- cubic ordered Mg0.25Zn0.75Se (P-43m, No. 215), Rh-on-Mg substitution (RhMg), atomically ordered alloy: DD-RSH-CAM (remark: less sure for a partly filled d or f shell) transition level above valence band (+1/0) 0.43 eV, transition level below conduction band (+1/0) 2.95 eV, transition level above valence band (0/-1) 2.48 eV, transition level below conduction band (0/-1) 0.90 eV
- interstitial Ag in OH-containing a-SiO2 at one OH group per six Si, lowest-energy site per supercell, averaged over supercells: DD-PBE0 on r2SCAN geometries (remark: not checked against measurements; the glass is a bond-switching model) transition level above valence band (+1/-1) 7.31 eV